DFT results

Crystal, Space group, Theory, Frequency of ⁴⁵Sc's highest NQR line [MHz]
yttrium scandium oxide (YSc4O), Cmcm, r²SCAN+rVV10, 3.90